Calculations on single V atom on freestanding pristine monolayer 1T-TiS2 with HSE06+rVV10 on r²SCAN+rVV10 geometries (remark: the same calculation in r2SCAN+rVV10 missed its lab check) yield an adsorption energy at the most stable site, relative to the isolated atom (positive = bound) of 4.07 eV and a saddle-point energy for permeation relative to the free atom of -1.97 eV.

Calculations on single Cu atom on free-standing monolayer 1H-MoSe2 with one Se of the top layer substituted by O with HSE06+rVV10 on r²SCAN+rVV10 geometries (remark: the same calculation in r2SCAN+rVV10 missed its lab check) yield an adsorption energy at the most stable site, relative to the isolated atom (positive = bound) of 1.29 eV and an energy at the most stable site relative to an adatom on the pristine sheet of -0.03 eV.

Calculations on one Al adatom on free-standing monolayer 1H-MoS2 with a 21.8° pentagon-heptagon tilt boundary containing S-S bonds with RPBE on r²SCAN+rVV10 geometries (remark: the same calculation in r2SCAN+rVV10 missed its lab check) yield an adsorption energy at the most stable site, relative to the isolated atom (positive = bound) of 3.22 eV and an energy at the most stable site relative to an adatom on the pristine sheet of -2.22 eV.

With rev-vdW-DF2 on r²SCAN+rVV10 geometries, we obtain for Cr/1H-MoSe2 free-standing monolayer with one Se2 double vacancy, both Se atoms of a column removed (one Cr atom) (remark: the same calculation in r2SCAN+rVV10 missed its lab check) an adsorption energy at the most stable site, relative to the isolated atom (positive = bound) of 2.53 eV, a saddle-point energy for permeation relative to the free atom of -1.03 eV, an energy at the most stable site relative to an adatom on the pristine sheet of -1.39 eV and an energy change from an adatom on the pristine sheet to the transition state for crossing the sheet of 0.11 eV.

Calculations on single Al atom on free-standing monolayer 1H-MoTe2 with one Te of the top layer substituted by O with HSE06+rVV10 on r²SCAN+rVV10 geometries (remark: the same calculation in r2SCAN+rVV10 missed its lab check) yield an adsorption energy at the most stable site, relative to the isolated atom (positive = bound) of 3.04 eV, a saddle-point energy for permeation relative to the free atom of -0.47 eV, an energy at the most stable site relative to an adatom on the pristine sheet of -1.29 eV and an energy change from an adatom on the pristine sheet to the transition state for crossing the sheet of 1.28 eV.

With r²SCAN+rVV10, we obtain for single Y atom on freestanding pristine monolayer MoTe2 in the 1H phase (remark: this method missed its lab check) an adsorption energy at the most stable site, relative to the isolated atom (positive = bound) of 3.28 eV, a saddle-point energy for permeation relative to the free atom of -1.15 eV, an E_f at the lowest-energy site (μ_Y = bulk Y) of 1.05 eV and an energy relative to bulk Y at the transition state for passing through of 3.19 eV.

With RPBE on rescaled r²SCAN geometries, we obtain for the In_Cu–Rh_Cu defect pair in copper (space group Fm-3m, No. 225) (108-site cell, d_pair = 4.42 Å, site-to-site distance 4.37 Å, 2 host neighbors in common) (remark: the same calculation in r2SCAN missed its lab check on indium's pairs in Cu and Ag) a binding energy (positive for attraction) of 0.052 eV.

Calculations on single Mn atom on freestanding pristine monolayer 1T-HfS2 with rev-vdW-DF2 on r²SCAN+rVV10 geometries (remark: the same calculation in r2SCAN+rVV10 missed its lab check; may not be converged) yield an adsorption energy at the most stable site, relative to the isolated atom (positive = bound) of 2.56 eV and a saddle-point energy for permeation relative to the free atom of 0.14 eV.

With r²SCAN, we obtain for the complex formed by two interstitial carbon atoms in metallic rhodium (space group Fm-3m, No. 225) (108-site cell, pair separation 2.88 Å, 2 common host neighbours, 6 Rh neighbours for each C) (remark: not checked against measurements) a binding energy (positive for attraction) of -0.187 eV.

With HSE06+rVV10 on r²SCAN+rVV10 geometries, we obtain for one W atom on free-standing monolayer 1T-HfS2 with one S vacancy in the upper face (remark: the same calculation in r2SCAN+rVV10 missed its lab check) an adsorption energy at the most stable site, relative to the isolated atom (positive = bound) of 4.88 eV, a saddle-point energy for permeation relative to the free atom of -2.48 eV, an energy at the most stable site relative to an adatom on the pristine sheet of -0.57 eV and an energy change from an adatom on the pristine sheet to the transition state for crossing the sheet of 1.83 eV.

Calculations on one Rh atom on free-standing monolayer 1H-MoS2 with Nb in place of one Mo with RPBE on r²SCAN+rVV10 geometries (remark: the same calculation in r2SCAN+rVV10 missed its lab check) yield an adsorption energy at the most stable site, relative to the isolated atom (positive = bound) of 3.15 eV, a saddle-point energy for permeation relative to the free atom of 1.13 eV, an energy at the most stable site relative to an adatom on the pristine sheet of -0.80 eV and an energy change from an adatom on the pristine sheet to the transition state for crossing the sheet of 3.48 eV.

Calculations on single Sb atom on free-standing monolayer 1H-WS2 with one S of the top layer substituted by O with r²SCAN+rVV10 (remark: this method missed its lab check) yield an adsorption energy at the most stable site, relative to the isolated atom (positive = bound) of 0.34 eV, a saddle-point energy for permeation relative to the free atom of 7.00 eV, an E_f at the lowest-energy site (μ_Sb = bulk Sb) of 2.45 eV, an energy relative to bulk Sb at the transition state for passing through of 9.79 eV, an energy at the most stable site relative to an adatom on the pristine sheet of -0.11 eV and an energy change from an adatom on the pristine sheet to the transition state for crossing the sheet of 7.24 eV.

With RPBE on r²SCAN+rVV10 geometries, we obtain for one Ti atom on free-standing graphene with a six-atom hole (one ring) whose 6 rim atoms are replaced by O (remark: the same calculation in r2SCAN+rVV10 missed its lab check; a lower state that displaces an atom of the sheet isn't counted) an adsorption energy at the most stable site, relative to the isolated atom (positive = bound) of 1.07 eV and an energy at the most stable site relative to an adatom on the pristine sheet of 0.06 eV.

With rev-vdW-DF2 on r²SCAN+rVV10 geometries, we obtain for one Ag atom on free-standing monolayer 1H-MoSe2 with two neighbouring empty Se columns (remark: the same calculation in r2SCAN+rVV10 missed its lab check) an adsorption energy at the most stable site, relative to the isolated atom (positive = bound) of 2.42 eV, a saddle-point energy for permeation relative to the free atom of -0.93 eV, an energy at the most stable site relative to an adatom on the pristine sheet of -1.73 eV and an energy change from an adatom on the pristine sheet to the transition state for crossing the sheet of -0.24 eV.

With HSE06+rVV10 on r²SCAN+rVV10 geometries, we obtain for Mn/1H-MoSe2 free-standing monolayer with one Se2 double vacancy, both Se atoms of a column removed (one Mn atom) (remark: the same calculation in r2SCAN+rVV10 missed its lab check) an adsorption energy at the most stable site, relative to the isolated atom (positive = bound) of 2.81 eV and an energy at the most stable site relative to an adatom on the pristine sheet of -2.14 eV.

Calculations on one Mn atom on free-standing monolayer h-BN with a four-atom hole (one N and its three neighbours) with HSE06+rVV10 on r²SCAN+rVV10 geometries (remark: the same calculation in r2SCAN+rVV10 missed its lab check) yield an adsorption energy at the most stable site, relative to the isolated atom (positive = bound) of 7.50 eV and an energy at the most stable site relative to an adatom on the pristine sheet of -7.32 eV.

With rev-vdW-DF2 on r²SCAN+rVV10 geometries, we obtain for one Y atom on suspended single-layer 1T-TiS2 with a closest-spaced pair of V_S, one per face (remark: the same calculation in r2SCAN+rVV10 missed its lab check; includes a lasting relaxation of the sheet; the empty opening is metastable) an adsorption energy at the most stable site, relative to the isolated atom (positive = bound) of 5.80 eV, a saddle-point energy for permeation relative to the free atom of -4.91 eV, an energy at the most stable site relative to an adatom on the pristine sheet of 0.61 eV and an energy change from an adatom on the pristine sheet to the transition state for crossing the sheet of 1.50 eV.

With rev-vdW-DF2 on r²SCAN+rVV10 geometries, we obtain for one Au atom on defective free-standing monolayer 1H-MoS2 (a single V_S in the upper face) under 2% biaxial tension (remark: the same calculation in r2SCAN+rVV10 missed its lab check) an adsorption energy at the most stable site, relative to the isolated atom (positive = bound) of 3.15 eV, a saddle-point energy for permeation relative to the free atom of 2.12 eV, an energy at the most stable site relative to an adatom on the pristine sheet of -2.24 eV and an energy change from an adatom on the pristine sheet to the transition state for crossing the sheet of 3.04 eV.

With r²SCAN, we obtain for the Si-F pair (Si on Al's site and F off-centre on a vacant Al site) in Al (space group Fm-3m) (108-site supercell, 2.59 Å apart, on lattice sites 2.82 Å apart, sharing no host neighbours, F beside 2 Al) (remark: this method missed its lab check on indium's pairs in Cu and Ag; may include binding to the vacancy beside F) a binding energy (positive for attraction) of -0.077 eV.

Calculations on isolated Mo atom on defective free-standing ML 1H-NbS2 (one V_S, upper S sublayer) with r²SCAN+rVV10 on rev-vdW-DF2 geometries (remark: this method missed its lab check; noisy, as this method makes the sheet falsely magnetic) yield an adsorption energy at the most stable site, relative to the isolated atom (positive = bound) of 4.56 eV, a saddle-point energy for permeation relative to the free atom of -2.46 eV, an energy at the most stable site relative to an adatom on the pristine sheet of -0.39 eV and an energy change from an adatom on the pristine sheet to the transition state for crossing the sheet of 1.71 eV.

Calculations on Sn adatom on free-standing 1H-WSe2 monolayer with a WSe_6 vacancy, one W removed with all six nearest Se with HSE06+rVV10 on r²SCAN+rVV10 geometries (remark: the same calculation in r2SCAN+rVV10 missed its lab check; the empty opening is metastable) yield an adsorption energy at the most stable site, relative to the isolated atom (positive = bound) of 7.32 eV and an energy at the most stable site relative to an adatom on the pristine sheet of -6.33 eV.

Calculations on one In atom on free-standing monolayer h-BN with a single N vacancy with HSE06+rVV10 on r²SCAN+rVV10 geometries (remark: the same calculation in r2SCAN+rVV10 missed its lab check) yield an adsorption energy at the most stable site, relative to the isolated atom (positive = bound) of 1.84 eV, a saddle-point energy for permeation relative to the free atom of 3.32 eV, an energy at the most stable site relative to an adatom on the pristine sheet of -1.54 eV and an energy change from an adatom on the pristine sheet to the transition state for crossing the sheet of 3.62 eV.

Calculations on one Sr adatom on a free-standing one-layer h-BN sheet with a single B vacancy whose 3 rim atoms are O in place of the host atoms with rev-vdW-DF2 on r²SCAN+rVV10 geometries (remark: the same calculation in r2SCAN+rVV10 missed its lab check) yield an adsorption energy at the most stable site, relative to the isolated atom (positive = bound) of 0.62 eV, a saddle-point energy for permeation relative to the free atom of 3.27 eV, an energy at the most stable site relative to an adatom on the pristine sheet of -0.40 eV and an energy change from an adatom on the pristine sheet to the transition state for crossing the sheet of 3.49 eV.

With r²SCAN+rVV10, we obtain for single Au atom on freestanding pristine monolayer 1T-TiS2 (remark: this method missed its lab check) an adsorption energy at the most stable site, relative to the isolated atom (positive = bound) of 1.85 eV, a saddle-point energy for permeation relative to the free atom of 0.18 eV, an E_f at the lowest-energy site (μ_Au = bulk Au) of 1.96 eV and an energy relative to bulk Au at the transition state for passing through of 3.99 eV.

Calculations on single Pd atom on freestanding 1T-PtS2 monolayer with one S vacancy in the top S layer with rev-vdW-DF2 on r²SCAN+rVV10 geometries (remark: the same calculation in r2SCAN+rVV10 missed its lab check) yield an adsorption energy at the most stable site, relative to the isolated atom (positive = bound) of 4.21 eV, a saddle-point energy for permeation relative to the free atom of -0.67 eV, an energy at the most stable site relative to an adatom on the pristine sheet of -1.76 eV and an energy change from an adatom on the pristine sheet to the transition state for crossing the sheet of 1.77 eV.

Calculations on isolated Au atom on defective free-standing ML 1H-NbS2 (one V_S, upper S sublayer) with rev-vdW-DF2 (remark: the same calculation in r2SCAN+rVV10 missed its lab check) yield an adsorption energy at the most stable site, relative to the isolated atom (positive = bound) of 3.52 eV, a saddle-point energy for permeation relative to the free atom of -0.30 eV, an E_f at the lowest-energy site (μ_Au = bulk Au) of -0.15 eV, an energy relative to bulk Au at the transition state for passing through of 3.07 eV, an energy at the most stable site relative to an adatom on the pristine sheet of -1.51 eV and an energy change from an adatom on the pristine sheet to the transition state for crossing the sheet of 1.71 eV.

With r²SCAN+rVV10, we obtain for one Ru atom on free-standing monolayer 1H-MoS2 with Nb in place of one Mo (remark: this method missed its lab check) an adsorption energy at the most stable site, relative to the isolated atom (positive = bound) of 3.90 eV, a saddle-point energy for permeation relative to the free atom of -0.54 eV, an E_f at the lowest-energy site (μ_Ru = bulk Ru) of 2.77 eV, an energy relative to bulk Ru at the transition state for passing through of 6.13 eV, an energy at the most stable site relative to an adatom on the pristine sheet of -1.05 eV and an energy change from an adatom on the pristine sheet to the transition state for crossing the sheet of 2.31 eV.

Calculations on one Hf atom on free-standing graphene with a trivacancy with r²SCAN+rVV10 (remark: this method missed its lab check) yield an adsorption energy at the most stable site, relative to the isolated atom (positive = bound) of 9.66 eV, a saddle-point energy for permeation relative to the free atom of -9.64 eV, an E_f at the lowest-energy site (μ_Hf = bulk Hf) of -2.97 eV, an energy relative to bulk Hf at the transition state for passing through of -2.95 eV, an energy at the most stable site relative to an adatom on the pristine sheet of -8.02 eV and an energy change from an adatom on the pristine sheet to the transition state for crossing the sheet of -8.00 eV.

With r²SCAN+rVV10, we obtain for isolated Zn atom on defective free-standing ML 1H-MoS2 (one V_S, upper S sublayer) (remark: this method missed its lab check) an adsorption energy at the most stable site, relative to the isolated atom (positive = bound) of 1.08 eV, a saddle-point energy for permeation relative to the free atom of 3.89 eV, an E_f at the lowest-energy site (μ_Zn = bulk Zn) of 0.61 eV, an energy relative to bulk Zn at the transition state for passing through of 5.58 eV, an energy at the most stable site relative to an adatom on the pristine sheet of -0.89 eV and an energy change from an adatom on the pristine sheet to the transition state for crossing the sheet of 4.08 eV.

With r²SCAN+rVV10, we obtain for single Mn atom on free-standing monolayer 1H-MoTe2 with one Te of the top layer substituted by O (remark: this method missed its lab check) an adsorption energy at the most stable site, relative to the isolated atom (positive = bound) of 1.90 eV, a saddle-point energy for permeation relative to the free atom of -0.42 eV, an E_f at the lowest-energy site (μ_Mn = bulk Mn) of 1.55 eV, an energy relative to bulk Mn at the transition state for passing through of 3.04 eV, an energy at the most stable site relative to an adatom on the pristine sheet of -1.05 eV and an energy change from an adatom on the pristine sheet to the transition state for crossing the sheet of 0.43 eV.

Calculations on one Ni atom on free-standing pristine monolayer 1H-WSe2, at 4% biaxial tension with HSE06+rVV10 on r²SCAN+rVV10 geometries (remark: the same calculation in r2SCAN+rVV10 missed its lab check) yield an adsorption energy at the most stable site, relative to the isolated atom (positive = bound) of 2.57 eV and a saddle-point energy for permeation relative to the free atom of -1.66 eV.

With r²SCAN+rVV10, we obtain for single Ni atom on freestanding 1T-SnS2 monolayer with one S vacancy in the top S layer (remark: this method missed its lab check) an adsorption energy at the most stable site, relative to the isolated atom (positive = bound) of 5.25 eV, a saddle-point energy for permeation relative to the free atom of -3.03 eV, an E_f at the lowest-energy site (μ_Ni = bulk Ni) of -0.40 eV, an energy relative to bulk Ni at the transition state for passing through of 1.82 eV, an energy at the most stable site relative to an adatom on the pristine sheet of -0.88 eV and an energy change from an adatom on the pristine sheet to the transition state for crossing the sheet of 1.34 eV.